The (010) facet of AlGa3InAs5 (Imm2, orthorhombic) (6.1 Å thick) was studied in PET-MAD-S 1.6 (machine-learned potential), where its surface energy equals 0.72 J/m².

Sn4S6TeSe (Cm, monoclinic) was studied in PBE, where its volume equals 26.1 Å³ per atom.

Within r2SCAN+D3(BJ), a freestanding sheet of PtHfS2Se2 (Pm, monoclinic) (2 layers thick) is found to have a cleavage energy of 0.40 J/m².

Within r2SCAN+D3(BJ)-ATM, the (010) facet of AlIn4P3Sb2 (Cm, monoclinic) (8.5 Å thick) is found to have an electron affinity of 3.86 eV.

Hf-site Mn (Mn_{Hf}) in B1 hafnium(IV) carbide (1-in-16 replacement) was studied in PBE, where its density of states within about 0.4 eV of the Fermi level equals 0.152 states/eV per atom, its spin polarisation near the Fermi level equals -0.40 %, its net spin moment of the cell equals 2.764 μB and its largest spin moment on one atom equals 2.573 μB.

Within PBE+D3, a neutral Bi vacancy defect (Vac_{Bi}) in BiAu2 (Fd-3m, cubic) (simulation box of 24 atoms) is found to have a density of states within about 0.4 eV of the Fermi level of 0.329 states/eV per atom.

Measurements on bulk Sb (amorphous) find a band gap of 0.1 eV. The (0001) facet of A7 elemental antimony (14.7 Å thick) was studied in r²SCAN, where its calculated band gap equals 0.00 eV.

Zn-site Li (Li_{Zn}) in ordered Cd0.5Zn0.5Te (P3m1, trigonal) (1-in-9 replacement) was studied in SevenNet-0+D3(BJ) (machine-learned potential), where its substitution energy equals -0.77 eV.

The (010) surface of HfTiO4 (Pc) (4.9 Å film) was studied in PBEsol, where its surface energy equals 0.84 J/m².

Within r²SCAN, the (010) facet of AlGaAsP (Cm, monoclinic) (5.9 Å thick) is found to have a calculated smallest direct gap of 0.704 eV.

The (010) facet of SnPbS2 (Amm2, orthorhombic) (10.3 Å thick) was studied in PBEsol, where its ionization energy equals 4.82 eV.

The (111) surface of diamond cubic Si (Fd-3m) (6.3 Å film, hydrogen-capped) was studied in r²SCAN, where its ionization energy equals 5.10 eV.

Al6P5N (P31m, trigonal) was studied in PBE, where its formation energy equals -0.68 eV per atom.

Within revPBE+D3(BJ), the (11-20) facet of Ge3C (P3m1, trigonal) (3.6 Å thick) is found to have a density of states within about 0.2 eV of the Fermi level of 0.434 states/eV per atom.

The (10-10) facet of calcium digermanide (CaGe2) (P63mc, hexagonal) (6.9 Å thick) was studied in SevenNet-0 (machine-learned potential), where its surface energy equals 0.64 J/m².

Neutral antisite Al on the B sublattice (Al_{B}) in Al3BN4 (P-42m, tetragonal) (biaxially strained by +2.4% in the (001) plane, supercell of 32 atoms, pure-element chemical potentials) was studied in MACE-MPA-0+D3(BJ) (machine-learned potential), where its formation energy equals -1.96 eV.

Mo-site Sb (Sb_{Mo}) in Mo2WTaSe8 (P-6m2, hexagonal) (doped with 25% antimony) was studied in PBE+D3(BJ), where its lattice constant a equals 3.347 Å, its lattice constant c equals 25.60 Å, its mean distance from the doped site to its 6 nearest neighbours equals 2.768 Å and its change in volume per atom equals 2.873 %.

MgAl (R-3m) was studied in PBE, where its lattice constant a equals 3.059 Å, its lattice constant c equals 14.45 Å, its density equals 2.182 g/cm³, its mean distance to the nearest neighbour equals 2.986 Å and its shortest distance between two atoms equals 2.986 Å.

A neutral Ga vacancy defect (Vac_{Ga}) (site 1 of 2) in ordered In0.2Ga0.8P (Imm2, orthorhombic) (simulation box of 30 atoms) was studied in PBE, where its mean outward shift of the defect site's first shell of neighbours equals -0.155 Å and its largest shift of a host atom equals 0.280 Å.

NiRuGe2 (P21, monoclinic) was studied in PBE (remark: without LO-TO splitting), where its highest zone-center phonon equals 280 cm⁻¹.

Within optB88-vdW, Mg2GeSnN4 (Pc, monoclinic) is found to have a volume of 13.4 Å³ per atom.

Within RPBE, ordered Sn0.25Si0.75 (Pmma, orthorhombic) (remark: doubtful: it includes the strain energy of another functional's geometry) is found to have a formation energy of 0.13 eV per atom.

HfZnNa2O4 (C2/m, monoclinic) was studied in HSE06@PBE, where its calculated band gap equals 4.76 eV.

Neutral antisite Ti on the Cu sublattice (Ti_{Cu}) in CuTi (P4/nmm, tetragonal) (32-atom supercell at -1.5% (001) epitaxial strain) was studied in LDA, where its density of states within about 0.4 eV of the Fermi level equals 0.745 states/eV per atom.

Within HSE06@PBE, a (001)-cut slab of tellurium(IV) oxide (TeO2) (approximately 9 Å thick) is found to have an electron affinity of 2.49 eV.

K6Cl5Br (C2/m, monoclinic) was studied in PBEsol, where its lattice constant a equals 23.14 Å, its lattice constant b equals 4.453 Å, its lattice constant c equals 7.718 Å and its β of the conventional cell equals 109.5 °.

Within PBE, the (010) facet of scandium monogermanide (ScGe) (Cmcm, orthorhombic) (10.1 Å thick) is found to have a work function of 2.84 eV.

Within HSE03, a sheet of WMoS2Te2 (under +2.4% of biaxial strain in its plane) is found to have a calculated widest gap near the Fermi level of 1.416 eV and a calculated gap between filled and empty levels of 1.416 eV.

The (010) facet of dilithium cuprate (Li2CuO2) (Immm, orthorhombic) (5.6 Å thick) was studied in PBE, where its ionization energy equals 3.58 eV.

Within r²SCAN, Ge-site Al (Al_{Ge}) (site 3 of 4) in Ge2SiN4 (Pm, monoclinic) (1-in-12 replacement) (remark: doubtful: the moment doesn't fit the electron count, so bands are partly filled on this k-mesh) is found to have a calculated widest gap near the Fermi level of 3.067 eV and a calculated gap between filled and empty levels of 0.000 eV.

Within HSE06@PBE, Al2GaAs3 (P3m1, trigonal) is found to have a calculated band gap of 1.91 eV.

Within r2SCAN+D3(BJ)-ATM, the (010) facet of hafnium(IV) silicate (HfSiO4) (Cmmm, orthorhombic) (9.8 Å thick) is found to have a surface energy of 1.78 J/m².